First-principles data

| crystal | system | method | remark | ΔΔE_TS (covered − clean, each vs. gas phase) [eV] |
|---|---|---|---|---|
| the reaction Ru(PF3)* → Ru* + PF3* on Ru(0001) precovered with 5.9 CO per nm² | 1.02 nm² cell | rev-vdW-DF2 | this method missed its lab check on clean surfaces' barriers; the clean surface's value is doubtful | 0.22 |
| HCOOH(ads) → CHOH(ads) + O(ads) on Mo(110) at a F precoverage of 7.1 nm⁻² | 1.12 nm² cell | rev-vdW-DF2 | this method missed its lab check on clean surfaces' barriers; the barrier may be too high, as the path starts above the reactants' lowest state; the layer rearranges into a higher form than its reference, and a lower one may exist | 0.41 |
| the reaction Rh(acac)(CO)2* → Rh(acac)(CO)* + CO* on Rh(111) precovered with 10.2 O per nm² | 1.57 nm² cell, acac: acetylacetonate | r2SCAN+rVV10//rev-vdW-DF2 | the same calculation in rev-vdW-DF2 missed its lab check on clean surfaces' barriers; DFT didn't follow the whole path; the slab's lower magnetic state isn't used; it binds differently on the clean surface | 2.50 |
| the reaction Ir(acac)3* → Ir(CH3C(O)CC(CH3)O)(acac)2* + H* on Ir(111) precovered with 1.9 acac per nm² | 1.61 nm² cell, acac: acetylacetonate | r2SCAN+rVV10//rev-vdW-DF2 | the same calculation in rev-vdW-DF2 missed its lab check on clean surfaces' barriers; the barrier may be too high, as the path starts above the reactants' lowest state; it binds differently on the clean surface | 1.61 |
| reaction Cu(dmap)2* → Cu(CH3N(CH3)CH2C(CH3)O)(dmap)* + H* on Al-terminated θ-CuAl2(001) precovered with 1.1 dmap per nm² | 1.83 nm² cell, dmap: 1-dimethylamino-2-propoxide | optB88-vdW//rev-vdW-DF2 | the same calculation in rev-vdW-DF2 missed its lab check on clean surfaces' barriers; the surface itself rearranges; it binds differently on the clean surface | 0.42 |
| decomposition of AlH(CH3)2* to Al(CH3)2* + H* over Al/Ni-terminated NiAl(110) in the presence of coadsorbed CO (8.5 nm⁻²) | 0.94 nm² cell | r2SCAN+rVV10//rev-vdW-DF2 | the same calculation in rev-vdW-DF2 missed its lab check on clean surfaces' barriers; it binds differently on the clean surface | 1.24 |
| reaction Ni(iPr-dad)2* → Ni(CH3CH(CH3)NCHCHNC(CH3)CH3)(iPr-dad)* + H* on Ni/Si-terminated NiSi(111) precovered with 13.0 Si per nm² | 1.54 nm² cell, iPr-dad: 1,4-diisopropyl-1,4-diazabutadiene | r2SCAN+rVV10//rev-vdW-DF2 | the same calculation in rev-vdW-DF2 missed its lab check on clean surfaces' barriers; the search may have missed a lower arrangement of the layer; it binds differently on the clean surface; the clean surface's cell may differ in width | 0.88 |